With r²SCAN+rVV10, we obtain for the reaction RuCp2 → C10H9Ru* + H* (by C-H scission, on the surface's metal atoms; RuCp2 = bis(cyclopentadienyl)ruthenium) on Mo(110), with half a layer of O in threefold hollows (2×1) (1.12 nm² cell) (remark: not checked against measurements) a reaction energy (from the separated reactants to the adsorbed products) of -0.98 eV.

Calculations on the reaction C8H17S* + H2 → OctSH + H* at a full inhibitor layer of 1-octanethiol (bound by OctSH → C8H17S* + ½ H2; 5.6 per nm²) on clean (100) surface of TiN (in-plane cell area 1.78 nm²) with RPBE//r²SCAN+rVV10 (remark: r2SCAN+rVV10 missed its lab check on layers' densities and losses) yield a reaction energy (from the separated reactants to the adsorbed products) of 1.14 eV, a reaction energy (from the separated reactants to the separated products) of -0.84 eV, a reaction energy (from the separated reactants to the separated products, with the surface annealed) of -0.94 eV and a desorption energy of the gaseous product of -1.98 eV.

Calculations on the reaction C2H3O2* → C2H3O* + O* at a full inhibitor layer of acetic acid (bound by AcOH → C2H3O2* + ½ H2; 5.2 per nm²) on bare TaN(100) (cubic, distorted) (in-plane cell area 1.54 nm²) with RPBE//r²SCAN+rVV10 (remark: r2SCAN+rVV10 missed its lab check on layers' densities and losses; the ideal slab's distortion is peculiar to this cell; the products may lie far above their lowest places) yield a reaction energy (to the adsorbed products) of 1.83 eV.

With rev-vdW-DF2//r²SCAN+rVV10, we obtain for the reaction Ru(tmm)(CO)3 → Ru(tmm)(CO)2* + CO (Ru(tmm)(CO)3 = tricarbonyl(trimethylenemethane)ruthenium) on β-Si3N4(0001) with 6.0 Si-H and 6.0 NH per nm² (1.50 nm² cell) (remark: not checked against measurements) a reaction energy (from the separated reactants to the separated products) of 1.14 eV.

With r²SCAN+rVV10, we obtain for the reaction Hf(NMe2)4 → HfC8H24N4(H)* (in which the surface's O-H bond parts, with what it took from the surface in brackets; Hf(NMe2)4 = tetrakis(dimethylamido)hafnium) at a full inhibitor layer of 1-hexyne (bound by BuCCH + OH* → C6H9* + H2O; 5.0 per nm²), less one molecule per cell, on amorphous HfO2 with 6.7 OH per nm² (1.19 nm² cell) (remark: not checked against measurements; one patch of a glass that a learned potential made) a reaction energy (from the separated reactants to the adsorbed products) of -1.01 eV.

With RPBE//r²SCAN+rVV10, we obtain for the reaction C3H9Si* → CH3* + C2H6Si* at a full inhibitor layer of (dimethylamino)trimethylsilane (bound by SiMe3(NMe2) → SiC3H9* + C2H6N*; 1.1 per nm²) on O-precovered Ru(0001) (θ = 0.25 ML, hcp hollows, 2×2 structure) (in-plane cell area 1.76 nm²) (remark: r2SCAN+rVV10 missed its lab check on layers' densities and losses; the products may lie far above their lowest places) a reaction energy (to the adsorbed products) of 1.31 eV.

With HSE06-D3(BJ)//r²SCAN+rVV10, we obtain for the reaction Si-H* + Hf(NEtMe)4 → Si-Hf(NEtMe)3* + HNEtMe (Hf(NEtMe)4 = tetrakis(ethylmethylamido)hafnium) on α-cristobalite SiO2(101) with 4.9 Si-H per nm² (1.63 nm² cell) (remark: not checked against measurements) a reaction energy (from the separated reactants to the adsorbed products) of -0.03 eV, a reaction energy (from the separated reactants to the separated products) of 0.20 eV and a desorption energy of the gaseous product of 0.24 eV.

With rev-vdW-DF2//r²SCAN+rVV10, we obtain for the reaction O-H* + Ru(EtCp)2 → O-Ru(EtCp)* + EtCpH (Ru(EtCp)2 = bis(ethylcyclopentadienyl)ruthenium) on disordered RuO2/Ru(0001) with 3.8 OH nm⁻², a stand-in for ruthenium's native oxide (in-plane cell area 1.57 nm²) (remark: not checked against measurements; its electronic state is in doubt; one patch of a glass that a learned potential made) a reaction energy (from the separated reactants to the adsorbed products) of -0.34 eV, a reaction energy (from the separated reactants to the separated products) of 1.42 eV, a reaction energy (from the separated reactants to the separated products, with the surface annealed) of 0.96 eV and a desorption energy of the gaseous product of 1.77 eV.